Computed values

We ran r²SCAN+rVV10 on ordered W0.75Mo0.25S2 (P-6m2, hexagonal) (at 300 K) and found that its median phonon group velocity (heat-carrying modes, minimum-κ direction) is 1.5 km s⁻¹ and its median relaxation time τ of the heat carriers in the most thermally resistive direction is 230 ps. When Al3AsSe3 (Cm, monoclinic) (at 600 K) is calculated with r²SCAN+rVV10, the median heat-carrier speed in the most thermally conductive direction is 1.7 km s⁻¹ and the median τ of heat-carrying phonons along the κ_max direction is 8.6 ps. We ran r²SCAN+rVV10 on ordered W0.5Mo0.5TeSe (P3m1, trigonal) (at 300 K) and found that its median phonon group velocity (heat-carrying modes, minimum-κ direction) is 1.3 km s⁻¹ and its median relaxation time τ of the heat carriers in the most thermally resistive direction is 180 ps. When Cu2O (I4_1/amd, tetragonal) (at 300 K) is calculated with r2SCAN meta-GGA, the median heat-carrier speed in the most thermally conductive direction is 2.4 km s⁻¹ and the median τ of heat-carrying phonons along the κ_max direction is 0.71 ps. We ran r²SCAN+rVV10 on ThOTe (P4/nmm) (at 300 K) and found that its median phonon group velocity (heat-carrying modes, minimum-κ direction) is 1.1 km s⁻¹ and its median relaxation time τ of the heat carriers in the most thermally resistive direction is 12 ps. When GdUH2I4 (P-6m2) (at 300 K) is calculated with r²SCAN+rVV10, the median heat-carrier speed in the most thermally conductive direction is 1.5 km s⁻¹ and the median τ of heat-carrying phonons along the κ_max direction is 21 ps. When Sr2ZnBiP (P2_1/m, monoclinic) (at 600 K) is calculated with r²SCAN+rVV10, the median phonon group velocity (heat-carrying modes, minimum-κ direction) is 1.2 km s⁻¹ and the median relaxation time τ of the heat carriers in the most thermally resistive direction is 8.7 ps. We ran r2SCAN meta-GGA on MgSbAsO6 (P-31c, trigonal) (at 300 K) and found that its median phonon group velocity (heat-carrying modes, minimum-κ direction) is 2.2 km s⁻¹ and its median relaxation time τ of the heat carriers in the most thermally resistive direction is 13 ps. We ran r2SCAN meta-GGA on SrGeOS (Pbcm, orthorhombic) (at 600 K) and found that its median phonon group velocity (heat-carrying modes, minimum-κ direction) is 1.6 km s⁻¹ and its median relaxation time τ of the heat carriers in the most thermally resistive direction is 11 ps. When Zr2O(AsO4)2 (C2/m, monoclinic) (at 600 K) is calculated with r2SCAN meta-GGA, the median heat-carrier speed in the most thermally conductive direction is 2.3 km s⁻¹ and the median τ of heat-carrying phonons along the κ_max direction is 0.72 ps. When calcium ferrite-type MgAl2O4 (Pnma) (at 300 K) is calculated with r2SCAN meta-GGA, the median phonon group velocity (heat-carrying modes, minimum-κ direction) is 3.7 km s⁻¹ and the median relaxation time τ of the heat carriers in the most thermally resistive direction is 4.9 ps. When BaMn(PO4)2 (C2/m) (at 300 K) is calculated with r²SCAN+U, the median phonon group velocity (heat-carrying modes, minimum-κ direction) is 2.3 km s⁻¹ and the median relaxation time τ of the heat carriers in the most thermally resistive direction is 8.2 ps. We ran r²SCAN+rVV10 on BaAu2GeSe4 (I222, orthorhombic) (at 300 K) and found that its median phonon group velocity (heat-carrying modes, minimum-κ direction) is 0.77 km s⁻¹ and its median relaxation time τ of the heat carriers in the most thermally resistive direction is 11 ps. We ran r²SCAN+rVV10 on InSbS (Cm, monoclinic) (at 300 K) and found that its median heat-carrier speed in the most thermally conductive direction is 1.5 km s⁻¹ and its median τ of heat-carrying phonons along the κ_max direction is 28 ps. When BiSe2 (C2/m, monoclinic) (at 300 K) is calculated with r²SCAN+rVV10, the median heat-carrier speed in the most thermally conductive direction is 1.1 km s⁻¹ and the median τ of heat-carrying phonons along the κ_max direction is 8.6 ps. When BaCo2(PO4)2 (R-3) (at 300 K) is calculated with r²SCAN+U, the median phonon group velocity (heat-carrying modes, minimum-κ direction) is 1.8 km s⁻¹ and the median relaxation time τ of the heat carriers in the most thermally resistive direction is 11 ps. When PdAu2F8 (P21/c) (at 300 K) is calculated with r2SCAN meta-GGA, the median phonon group velocity (heat-carrying modes, minimum-κ direction) is 0.81 km s⁻¹ and the median relaxation time τ of the heat carriers in the most thermally resistive direction is 11 ps. We ran r2SCAN meta-GGA on α-Nb2C (Pnma, orthorhombic) (at 600 K) and found that its median phonon group velocity (heat-carrying modes, minimum-κ direction) is 2.1 km s⁻¹ and its median relaxation time τ of the heat carriers in the most thermally resistive direction is 25 ps. We ran r2SCAN meta-GGA on MgSnTeO6 (P-31c) (at 300 K) and found that its median phonon group velocity (heat-carrying modes, minimum-κ direction) is 2.0 km s⁻¹ and its median relaxation time τ of the heat carriers in the most thermally resistive direction is 11 ps. When LaYZn2As2O2 (P4mm) (at 600 K) is calculated with r2SCAN meta-GGA, the median phonon group velocity (heat-carrying modes, minimum-κ direction) is 2.0 km s⁻¹ and the median relaxation time τ of the heat carriers in the most thermally resistive direction is 13 ps. When K2PtC2 (P-3m1, trigonal) (at 600 K) is calculated with r2SCAN meta-GGA, the median phonon group velocity (heat-carrying modes, minimum-κ direction) is 1.3 km s⁻¹ and the median relaxation time τ of the heat carriers in the most thermally resistive direction is 6.6 ps. When CrSe2 (R3m, rhombohedral) (at 600 K) is calculated with r²SCAN+rVV10, the median phonon group velocity (heat-carrying modes, minimum-κ direction) is 1.3 km s⁻¹ and the median relaxation time τ of the heat carriers in the most thermally resistive direction is 40 ps. We ran r2SCAN meta-GGA on CaGa2S4 (Cccm, orthorhombic) (at 600 K) and found that its median phonon group velocity (heat-carrying modes, minimum-κ direction) is 1.9 km s⁻¹ and its median relaxation time τ of the heat carriers in the most thermally resistive direction is 3.7 ps. We ran r²SCAN+U on KCrO2 (R-3m) (at 300 K) and found that its median phonon group velocity (heat-carrying modes, minimum-κ direction) is 3.0 km s⁻¹ and its median relaxation time τ of the heat carriers in the most thermally resistive direction is 12 ps.